Calculated properties

| Compound | Space group | System | Theory | Electron affinity [eV] |
|---|---|---|---|---|
| Ga2In3As4Sb | R3m | (11-20) surface, 6.4 Å thick film | HISS | 4.41 |